Simulation summary

metathesis reaction TiH2F2 + BH3 → TiH3F + BH2F in the gas phase by ωB97X-D3(BJ) → newly formed Ti–H bond distance in product 1 1.69 angstrom, Mayer bond order of the first product's new titanium–hydrogen bond 0.97, charge on Ti in the first product from Hirshfeld population analysis 0.62 e, new B–F bond length in the second product 1.32 angstrom, Mayer bond order between the newly bonded B and F atoms in the second product 1.21, Hirshfeld charge at the B center of the second product 0.26 e
ZnTe (F-43m) with Na on 6.25% of the Zn sites (1.1×10²¹ cm⁻³), periodic array of neutral dopants, at the undoped r2SCAN+rVV10 lattice, no spin-orbit coupling by r2SCAN meta-GGA (remark: not checked against measurements) → calculated E_g (undoped host) 1.860 eV
low-density amorphous InGaZnO4 (5.24 g/cm³), O atom (of a hydroxyl; neighbours Zn at 2.11 Å (which has 4 O), In at 2.28 Å (6 O), In at 2.37 Å (6 O); H at 0.975 Å; 0.97 Å from the defect) at interstitial H (charge +1; as a hydroxyl; nearest metals Zn at 2.5 Å, Zn at 2.5 Å, In at 2.8 Å, In at 2.8 Å and Ga at 2.9 Å), spectrum broadened by 1 eV, photon energies calibrated using the experimental ZnO peak by r²SCAN with a full core hole (remark: not checked against measurements; a learned potential made the glass; includes a lasting rearrangement of the glass) → O K-edge XAS peak cross-section (1st of 2 peaks) 1.35 Mb, maximum cross-section σ_max of O K-edge absorption peak 2 of 2 0.98 Mb
gas-phase reaction YCl3(py) + e⁻ → YCl2(py)⁻ + Cl, py: pyridine by r²SCAN-D4//ωB97X-D3(BJ) (remark: not checked against measurements) → thermochemical threshold at 0 K 3.27 eV